Calculated properties

| Formula | Case | Method | Normal traction at 0% strain [GPa] | Normal traction at 3% strain [GPa] | Normal traction at 6% strain [GPa] | Normal traction at 9% strain [GPa] | Normal traction at 12% strain [GPa] | Normal traction at 15% strain [GPa] |
|---|---|---|---|---|---|---|---|---|
| interstitial C at the Σ5 (310)[001] symmetric tilt grain boundary in fcc Cu | one C atom per 0.20 nm² of boundary, pulled along its normal at 0 K with the lateral lattice held, 40-site bicrystal 3.6 Å across at its narrowest with boundaries 12 Å apart, strain counted from the clean bicrystal's length, tension positive | RPBE | -2.0 | 2.3 | 5.6 | 7.7 | 9.8 | 11.3 |